Calculations on the 10 non-hydroxyl O atoms (those within 4 Å of the defect) at interstitial H (charge -1; as a hydroxyl; nearest metals Zn at 2.3 Å, Zn at 2.3 Å, Ga at 2.5 Å, Ga at 2.8 Å and In at 3.0 Å) in a-InGaZnO (In:Ga:Zn = 1:1:2) with DFT (r2SCAN) (remark: not checked against measurements; a learned potential made the glass; metals trap two of the electrons, and in HSE06 such forms are almost never as stable as charge +1; without the cell's charged background, about 0.2 eV higher per unit of positive charge) yield a mean initial-state O 1s binding-energy shift (relative to the same atoms without the defect) of -0.17 eV. Calculations on the model's 2 O atoms bonded to two Al in the amorphous Al2O3 in a stack of o-phase Hf₀.₅Zr₀.₅O₂(100) on an amorphous Al₂O₃ layer with PBEsol on HSE06 geometries (remark: atoms' shifts narrowly missed their lab check; one small model of the interface; the alloy is an ordered stand-in; includes this model's interface dipole) yield a mean initial-state O 1s binding-energy shift (relative to the mean line inside the orthorhombic Hf0.5Zr0.5O2) of -1.31 eV, a lowest initial-state O 1s binding-energy shift (relative to the mean line inside the orthorhombic Hf0.5Zr0.5O2) of -1.37 eV and a highest initial-state O 1s binding-energy shift (relative to the mean line inside the orthorhombic Hf0.5Zr0.5O2) of -1.25 eV. Calculations on the 12 non-hydroxyl O atoms (those within 4 Å of the defect) at interstitial H (charge +1; as a hydroxyl; nearest metals Ga at 2.4 Å, Ga at 2.5 Å, In at 2.7 Å, Ga at 2.8 Å and In at 3.5 Å) in amorphous InGaZnO₄ with a low mass density of 5.53 g cm⁻³ with DFT (r2SCAN) (remark: not checked against measurements; a learned potential made the glass; without the cell's charged background, about 0.2 eV higher per unit of positive charge) yield a mean initial-state O 1s binding-energy shift (relative to the same atoms without the defect) of 0.19 eV. Calculations on the 11 O atoms (those within 4 Å of the defect) at interstitial H (charge -1; as H on metal; nearest metals In at 1.8 Å, Zn at 1.9 Å, In at 2.7 Å, Zn at 2.8 Å and Zn at 3.6 Å) in a-InGaZnO (In:Ga:Zn = 5:1:3) with DFT (r2SCAN) (remark: not checked against measurements; a learned potential made the glass; usually not the lowest form at this charge; without the cell's charged background, about 0.2 eV higher per unit of positive charge) yield a mean initial-state O 1s binding-energy shift (relative to the same atoms without the defect) of -0.24 eV. Calculations on the 12 O atoms (those within 4 Å of the defect) at interstitial H (charge -1; as H on metal; nearest metals In at 1.9 Å, In at 1.9 Å, Ga at 2.8 Å, Ga at 2.9 Å and In at 3.2 Å) in a-InGaZnO (In:Ga:Zn = 4:2:3) with DFT (r2SCAN) (remark: not checked against measurements; a learned potential made the glass; usually not the lowest form at this charge; without the cell's charged background, about 0.2 eV higher per unit of positive charge) yield a mean initial-state O 1s binding-energy shift (relative to the same atoms without the defect) of -0.15 eV. Calculations on the 13 O atoms (those within 4 Å of the defect) at an O vacancy holding one H (charge +1; as H on metal; the missing O was bonded to 2 Ga and 1 Zn; nearest metals Ga at 1.7 Å, Zn at 1.9 Å, Ga at 2.1 Å, Ga at 2.9 Å and In at 3.5 Å) in a-InGaZnO (In:Ga:Zn = 1:3:2) with DFT (r2SCAN) (remark: not checked against measurements; a learned potential made the glass; without the cell's charged background, about 0.2 eV higher per unit of positive charge) yield a mean initial-state O 1s binding-energy shift (relative to the same atoms without the defect) of -0.02 eV. Calculations on the 12 non-hydroxyl O atoms (those within 4 Å of the defect) at interstitial H (charge -1; as a hydroxyl; nearest metals In at 2.8 Å, In at 2.8 Å, In at 2.9 Å, In at 3.0 Å and In at 3.1 Å) in a-InGaZnO (In:Ga:Zn = 2:1:1) with DFT (r2SCAN) (remark: not checked against measurements; a learned potential made the glass; it may ionize in a larger cell; metals trap two of the electrons, and in HSE06 such forms are almost never as stable as charge +1; includes a lasting rearrangement of the glass; without the cell's charged background, about 0.2 eV higher per unit of positive charge) yield a mean initial-state O 1s binding-energy shift (relative to the same atoms without the defect) of -0.04 eV. Calculations on the 10 non-hydroxyl O atoms (those within 4 Å of the defect) at interstitial H (charge -1; as a hydroxyl; nearest metals Zn at 2.3 Å, Zn at 2.4 Å, Ga at 2.5 Å, Zn at 2.5 Å and Zn at 2.6 Å) in amorphous Ga-Zn mixed oxide with a molar Ga-to-Zn ratio of 1:5 with DFT (r2SCAN) (remark: not checked against measurements; a learned potential made the glass; it may ionize in a larger cell; metals trap two of the electrons, and in HSE06 such forms are almost never as stable as charge +1; includes a lasting rearrangement of the glass; without the cell's charged background, about 0.2 eV higher per unit of positive charge) yield a mean initial-state O 1s binding-energy shift (relative to the same atoms without the defect) of -0.10 eV. With PBEsol on HSE06 geometries, we obtain for the model's 7 O atoms bonded to one In, one Si and one Zn in the amorphous SiO2 in a stack of simulation model 2 of a non-crystalline SiO₂ layer over non-crystalline InGaZnO₄ (remark: atoms' shifts narrowly missed their lab check; one small model of the interface; includes this model's interface dipole) a mean initial-state O 1s binding-energy shift (relative to the mean line inside the amorphous InGaZnO4) of -0.01 eV, a lowest initial-state O 1s binding-energy shift (relative to the mean line inside the amorphous InGaZnO4) of -0.50 eV and a highest initial-state O 1s binding-energy shift (relative to the mean line inside the amorphous InGaZnO4) of 0.41 eV. With DFT (r2SCAN), we obtain for the 13 O atoms (those within 4 Å of the defect) at an O vacancy holding one H (charge -1; as H on metal; the missing O was bonded to 2 In and 2 Zn; nearest metals Zn at 1.8 Å, In at 2.0 Å, In at 2.3 Å, Zn at 2.4 Å and Zn at 3.3 Å) in amorphous In-Zn mixed oxide with a molar In-to-Zn ratio of 1:3 (remark: not checked against measurements; a learned potential made the glass; it may ionize in a larger cell; metals trap two of the electrons, and in HSE06 such forms are almost never as stable as charge +1; without the cell's charged background, about 0.2 eV higher per unit of positive charge) a mean initial-state O 1s binding-energy shift (relative to the same atoms without the defect) of -0.16 eV. With DFT (r2SCAN), we obtain for the 10 non-hydroxyl O atoms (those within 4 Å of the defect) at interstitial H (charge -1; as a hydroxyl; nearest metals Zn at 2.4 Å, Zn at 2.4 Å, Zn at 2.5 Å, In at 2.8 Å and In at 2.9 Å) in a-InGaZnO (In:Ga:Zn = 3:1:2) (remark: not checked against measurements; a learned potential made the glass; metals trap two of the electrons, and in HSE06 such forms are almost never as stable as charge +1; without the cell's charged background, about 0.2 eV higher per unit of positive charge) a mean initial-state O 1s binding-energy shift (relative to the same atoms without the defect) of -0.20 eV. Calculations on the 16 O atoms (those within 4 Å of the defect) at an O vacancy holding one H (charge +1; as H on metal; the missing O was bonded to 1 In, 1 Ga and 1 Zn; nearest metals Ga at 1.7 Å, Zn at 1.9 Å, In at 2.9 Å, Zn at 3.5 Å and Ga at 3.5 Å) in amorphous In-Ga-Zn oxide (In:Ga:Zn = 1:2:1) with DFT (r2SCAN) (remark: not checked against measurements; a learned potential made the glass; includes a lasting rearrangement of the glass; without the cell's charged background, about 0.2 eV higher per unit of positive charge) yield a mean initial-state O 1s binding-energy shift (relative to the same atoms without the defect) of 0.05 eV. With DFT (r2SCAN), we obtain for the 12 O atoms (those within 4 Å of the defect) at an O vacancy (charge +2; the missing O was bonded to 3 In and 1 Ga; nearest metals Ga at 2.1 Å, In at 2.5 Å, In at 2.5 Å, In at 2.7 Å and In at 3.3 Å) in amorphous In-Ga-Zn oxide (In:Ga:Zn = 3:1:1) (remark: not checked against measurements; a learned potential made the glass; without the cell's charged background, about 0.2 eV higher per unit of positive charge) a mean initial-state O 1s binding-energy shift (relative to the same atoms without the defect) of 0.12 eV. With DFT (r2SCAN), we obtain for the 14 O atoms (those within 4 Å of the defect) at an O vacancy holding one H (charge -1; as H on metal; the missing O was bonded to 1 In and 2 Zn; nearest metals Zn at 1.9 Å, Zn at 2.2 Å, In at 2.4 Å, In at 2.8 Å and Zn at 3.1 Å) in a-InGaZnO (In:Ga:Zn = 2:1:3) (remark: not checked against measurements; a learned potential made the glass; it may ionize in a larger cell; metals trap two of the electrons, and in HSE06 such forms are almost never as stable as charge +1; without the cell's charged background, about 0.2 eV higher per unit of positive charge) a mean initial-state O 1s binding-energy shift (relative to the same atoms without the defect) of -0.09 eV. With DFT (r2SCAN), we obtain for the 14 non-hydroxyl O atoms (those within 4 Å of the defect) at interstitial H (charge +1; as a hydroxyl; nearest metals Ga at 2.3 Å, Ga at 2.4 Å, Ga at 2.4 Å, Ga at 2.8 Å and Ga at 3.0 Å) in amorphous Ga₂O₃ (remark: not checked against measurements; a learned potential made the glass; without the cell's charged background, about 0.2 eV higher per unit of positive charge) a mean initial-state O 1s binding-energy shift (relative to the same atoms without the defect) of 0.18 eV. With DFT (r2SCAN), we obtain for the 12 O atoms (those within 4 Å of the defect) at an O vacancy (charge +2; the missing O was bonded to 4 In; nearest metals In at 2.3 Å, In at 2.3 Å, In at 2.5 Å, In at 2.6 Å and Ga at 3.7 Å) in a-InGaZnO (In:Ga:Zn = 4:1:1) (remark: not checked against measurements; a learned potential made the glass; without the cell's charged background, about 0.2 eV higher per unit of positive charge) a mean initial-state O 1s binding-energy shift (relative to the same atoms without the defect) of 0.42 eV. With DFT (r2SCAN), we obtain for the 10 O atoms (those within 4 Å of the defect) at interstitial H (charge -1; as H on metal; nearest metals Zn at 1.6 Å, Ga at 2.4 Å, Zn at 2.8 Å, Zn at 2.9 Å and Zn at 3.0 Å) in a-InGaZnO (In:Ga:Zn = 1:3:6) (remark: not checked against measurements; a learned potential made the glass; usually not the lowest form at this charge; without the cell's charged background, about 0.2 eV higher per unit of positive charge) a mean initial-state O 1s binding-energy shift (relative to the same atoms without the defect) of -0.02 eV. Calculations on the 10 O atoms (those within 4 Å of the defect) at an O vacancy holding one H (charge +1; as H on metal; the missing O was bonded to 3 In and 1 Zn; nearest metals Zn at 1.8 Å, In at 2.1 Å, In at 2.3 Å, In at 2.6 Å and In at 3.4 Å) in amorphous In-Zn mixed oxide with a molar In-to-Zn ratio of 2:1 with DFT (r2SCAN) (remark: not checked against measurements; a learned potential made the glass; without the cell's charged background, about 0.2 eV higher per unit of positive charge) yield a mean initial-state O 1s binding-energy shift (relative to the same atoms without the defect) of 0.12 eV. Calculations on the 13 O atoms (those within 4 Å of the defect) at an O vacancy (charge 0; the missing O was bonded to 4 In; nearest metals In at 1.9 Å, In at 2.1 Å, In at 2.3 Å, In at 2.3 Å and In at 3.4 Å) in a-InGaZnO (In:Ga:Zn = 10:1:1) with DFT (r2SCAN) (remark: not checked against measurements; a learned potential made the glass) yield a mean initial-state O 1s binding-energy shift (relative to the same atoms without the defect) of 0.03 eV. Calculations on the 16 non-hydroxyl O atoms (those within 4 Å of the defect) at interstitial H (charge -1; as a hydroxyl; nearest metals Ga at 2.5 Å, Ga at 2.5 Å, Ga at 2.7 Å, Ga at 3.0 Å and Ga at 3.1 Å) in amorphous In-Ga mixed oxide with a molar In-to-Ga ratio of 1:5 with DFT (r2SCAN) (remark: not checked against measurements; a learned potential made the glass; metals trap two of the electrons, and in HSE06 such forms are almost never as stable as charge +1; includes a lasting rearrangement of the glass; without the cell's charged background, about 0.2 eV higher per unit of positive charge) yield a mean initial-state O 1s binding-energy shift (relative to the same atoms without the defect) of -0.11 eV. With DFT (r2SCAN), we obtain for the 84 O atoms in amorphous Ga-Zn mixed oxide with a molar Ga-to-Zn ratio of 1:2 (sample 1, generated by quenching, no defect introduced) (remark: not checked against measurements; a learned potential made the glass) a mean initial-state O 1s binding-energy shift (of the 14 bonded to 2 Ga and 1 Zn, relative to the mean of all) of 0.13 eV, a mean initial-state O 1s binding-energy shift (of the 8 bonded to 2 Ga and 2 Zn, relative to the mean of all) of 0.24 eV, a mean initial-state O 1s binding-energy shift (of the 4 bonded to 3 Ga, relative to the mean of all) of 0.27 eV, a mean initial-state O 1s binding-energy shift (of the 19 bonded to 1 Ga and 2 Zn, relative to the mean of all) of -0.36 eV, a mean initial-state O 1s binding-energy shift (of the 24 bonded to 1 Ga and 3 Zn, relative to the mean of all) of 0.20 eV and a mean initial-state O 1s binding-energy shift (of the 3 bonded to 3 Zn, relative to the mean of all) of -0.69 eV.